Compound & Case & Method & Remark & Result \\
\hline
isolated system of one neutral beryllium atom and one neutral xenon atom & lowest electronic state found, spin-unrestricted & scalar-relativistic Hartree-Fock & unlike r2SCAN's & net number of unpaired spins (1.8 Å apart) 2; net number of unpaired spins (2 Å apart) 2 \\
a-InGaZnO$_{4}$ (6.9 OH/nm²) & surface Ga atom (bonded to 3 O, and to O of the adsorbate; 1.3 Å below the adsorbate-free surface's top heavy atom) beside reacted hexafluoroacetylacetone (enol) (split into C5HF6O2 (on Ga) and H (on O)), coverage 0.86 per nm² & r2SCAN ΔSCF on r2SCAN+rVV10 geometries & its lab check passed, but had no case like this; one small patch, and a learned potential made the glass; the surface is metastable, as it has a lower form; other products may be lower & core-level Ga 2p3/2 binding-energy shift (relative to the substrate's own line) 0.93 eV; initial-state part of the Ga 2p3/2 shift (relative to the substrate's own line) 0.56 eV; final-state (screening) part of the Ga 2p3/2 shift (relative to the substrate's own line) 0.37 eV \\